Within DFT (r2SCAN), Bi3Ga3Sc10 (P-62m) is found to have a plasma energy of 1.54 eV, an rms electron group velocity at E_F of 1.92 ×10⁵ m/s, a bulk resistivity × electron mean free path of 42.4 ×10⁻¹⁶ Ω m², an ω_p,min of 1.33 eV, a largest principal value of ω_p of 1.64 eV and an electrical resistivity times electron mean free path (ρ·λ) for transport along the best axis of 39.7 ×10⁻¹⁶ Ω m².

Within DFT (r2SCAN), AlCuTm (P-62m) is found to have a plasma energy of 4.16 eV, an rms electron group velocity at E_F of 4.60 ×10⁵ m/s, a bulk resistivity × electron mean free path of 13.8 ×10⁻¹⁶ Ω m², an ω_p,min of 3.83 eV, a largest principal value of ω_p of 4.77 eV and an electrical resistivity times electron mean free path (ρ·λ) for transport along the best axis of 10.8 ×10⁻¹⁶ Ω m².

HfSc4N4 (R-3m) was studied in DFT (r2SCAN), where its plasma energy equals 3.58 eV, its rms electron group velocity at E_F equals 4.13 ×10⁵ m/s, its bulk resistivity × electron mean free path equals 16.7 ×10⁻¹⁶ Ω m², its ω_p,min equals 1.80 eV, its largest principal value of ω_p equals 4.20 eV and its electrical resistivity times electron mean free path (ρ·λ) for transport along the best axis equals 12.4 ×10⁻¹⁶ Ω m².

Within DFT (r2SCAN), Sr4CuGa3 (Pmm2) is found to have a plasma energy of 2.76 eV, an rms electron group velocity at E_F of 3.42 ×10⁵ m/s, a bulk resistivity × electron mean free path of 23.8 ×10⁻¹⁶ Ω m², an ω_p,min of 1.60 eV, a largest principal value of ω_p of 3.40 eV and an electrical resistivity times electron mean free path (ρ·λ) for transport along the best axis of 16.5 ×10⁻¹⁶ Ω m².

Zr3AuS (Cmcm) was studied in DFT (r2SCAN), where its plasma energy equals 2.83 eV, its rms electron group velocity at E_F equals 2.67 ×10⁵ m/s, its bulk resistivity × electron mean free path equals 18.2 ×10⁻¹⁶ Ω m², its ω_p,min equals 1.92 eV, its largest principal value of ω_p equals 3.75 eV and its electrical resistivity times electron mean free path (ρ·λ) for transport along the best axis equals 11.5 ×10⁻¹⁶ Ω m².

Within DFT (r2SCAN), Ir4VY2Si3 (P-4m2) is found to have a plasma energy of 2.77 eV, an rms electron group velocity at E_F of 3.01 ×10⁵ m/s, a bulk resistivity × electron mean free path of 21.1 ×10⁻¹⁶ Ω m², an ω_p,min of 2.12 eV, a largest principal value of ω_p of 3.04 eV and an electrical resistivity times electron mean free path (ρ·λ) for transport along the best axis of 18.0 ×10⁻¹⁶ Ω m².

Rh3Y4Ge (Pmm2) was studied in DFT (r2SCAN), where its plasma energy equals 2.23 eV, its rms electron group velocity at E_F equals 2.96 ×10⁵ m/s, its bulk resistivity × electron mean free path equals 32.1 ×10⁻¹⁶ Ω m², its ω_p,min equals 1.43 eV, its largest principal value of ω_p equals 2.85 eV and its electrical resistivity times electron mean free path (ρ·λ) for transport along the best axis equals 20.6 ×10⁻¹⁶ Ω m².

ZnIr5Sc2Si2 (P4/mbm) was studied in DFT (r2SCAN), where its plasma energy equals 3.08 eV, its rms electron group velocity at E_F equals 4.64 ×10⁵ m/s, its bulk resistivity × electron mean free path equals 26.4 ×10⁻¹⁶ Ω m², its ω_p,min equals 1.58 eV, its largest principal value of ω_p equals 4.84 eV and its electrical resistivity times electron mean free path (ρ·λ) for transport along the best axis equals 11.5 ×10⁻¹⁶ Ω m².

Pd3Sn2Se2 (R-3m) was studied in DFT (r2SCAN), where its plasma energy equals 2.87 eV, its rms electron group velocity at E_F equals 3.39 ×10⁵ m/s, its bulk resistivity × electron mean free path equals 24.4 ×10⁻¹⁶ Ω m², its ω_p,min equals 2.64 eV, its largest principal value of ω_p equals 2.99 eV and its electrical resistivity times electron mean free path (ρ·λ) for transport along the best axis equals 22.3 ×10⁻¹⁶ Ω m².

KBeTiTe3 (P21/m) was studied in r2SCAN+rVV10, where its plasma energy equals 0.43 eV, its rms electron group velocity at E_F equals 1.30 ×10⁵ m/s, its bulk resistivity × electron mean free path equals 400 ×10⁻¹⁶ Ω m², its ω_p,min equals 0.15 eV, its largest principal value of ω_p equals 0.68 eV and its electrical resistivity times electron mean free path (ρ·λ) for transport along the best axis equals 192 ×10⁻¹⁶ Ω m².

Within DFT (r2SCAN), Ga9Ru5Sm2 (I4/mmm) is found to have a plasma energy of 2.30 eV, an rms electron group velocity at E_F of 3.97 ×10⁵ m/s, a bulk resistivity × electron mean free path of 43.0 ×10⁻¹⁶ Ω m², an ω_p,min of 2.19 eV, a largest principal value of ω_p of 2.50 eV and an electrical resistivity times electron mean free path (ρ·λ) for transport along the best axis of 40.1 ×10⁻¹⁶ Ω m².

Within DFT (r2SCAN), Rh2Mo (Pnma) is found to have a plasma energy of 3.83 eV, an rms electron group velocity at E_F of 3.43 ×10⁵ m/s, a bulk resistivity × electron mean free path of 13.4 ×10⁻¹⁶ Ω m², an ω_p,min of 3.36 eV, a largest principal value of ω_p of 4.51 eV and an electrical resistivity times electron mean free path (ρ·λ) for transport along the best axis of 10.7 ×10⁻¹⁶ Ω m².